First-principles data

orthorhombic Cu2SnGeTe4 in No. 42, using the Na2SnGeTe4 cell parameters; r2SCAN; lowest optical phonon at the zone centre (negative if imaginary): -80.66 cm⁻¹
orthorhombic Zn2Cd3SSe4 in No. 44, biaxially strained by -0.75% in the (001) plane; r2SCAN; lowest optical phonon at the zone centre (negative if imaginary): 36.26 cm⁻¹
hexagonal Rb3P (trirubidium phosphide) in No. 194; MACE-MPA-0 (machine-learned potential); lowest optical phonon at the zone centre (negative if imaginary): 36.87 cm⁻¹
cubic InGa3As4 in No. 215; PBEsol; lowest optical phonon at the zone centre (negative if imaginary): 58.60 cm⁻¹; mean lattice thermal conductivity at 300 K: 20.57 W/(m K); mean lattice thermal conductivity at 300 K with a single isotope of each element: 20.72 W/(m K)
monoclinic InGeI2Br in No. 8; r2SCAN; lowest optical phonon at the zone centre (negative if imaginary): -65.37 cm⁻¹; mean electronic relative permittivity: 6.898; long-wavelength refractive index (mean over directions): 2.626
rock salt columbium carbide, [111] axis strained uniaxially by +2.25%; PET-MAD-S 1.6 (machine-learned potential); lowest optical phonon at the zone centre (negative if imaginary): 419.3 cm⁻¹
tetragonal EuAgSeF in No. 129, +3% strain along the [110] axis, no transverse cell relaxation; PBEsol; lowest optical phonon at the zone centre (negative if imaginary): 44.23 cm⁻¹
monoclinic Ge2S3Se in No. 6, biaxially strained by -1% in the (100) plane; r²SCAN+rVV10; lowest optical phonon at the zone centre (negative if imaginary): 102.9 cm⁻¹
cubic HfPdAgCd in No. 216; PBEsol; lowest optical phonon at the zone centre (negative if imaginary): 103.5 cm⁻¹
rhombohedral Zr2GeC in No. 160; PBEsol; lowest optical phonon at the zone centre (negative if imaginary): 103.1 cm⁻¹
CaRu2GeP in I4mm; HSE06; lowest optical phonon at the zone centre (negative if imaginary): 162.1 cm⁻¹
tetragonal CaCu2SiSe4 in No. 121; r2SCAN; lowest optical phonon at the zone centre (negative if imaginary): 38.88 cm⁻¹